Crystal  Symmetry  System  Method  Remark  ΔE$_{sub}$ [eV]
FeV$_{2}$O$_{4}$  Fd$\bar{3}$m, #227  Cd-on-vanadium substitution (Cd$_{V}$), 1 in every 8 substituted  HSE06  doubtful: it includes the strain energy of another functional's geometry  4.51
ScRh$_{6}$As$_{4}$  P$\bar{6}$m2, #187  Sb-on-As substitution (Sb$_{As}$) (9-fold site), 1 in every 12 substituted  r2SCAN+rVV10  -  0.46
MgPtCuIn  F$\bar{4}$3m, #216  Pd-on-Cu substitution (Pd$_{Cu}$), 1 in every 8 substituted  WC  doubtful: it includes the strain energy of another functional's geometry  -1.05
Ca$_{2}$NbNi$_{3}$As$_{4}$  C222, #21  Sc-on-Ca substitution (Sc$_{Ca}$), 1 in every 6 substituted  HSE06  -  0.22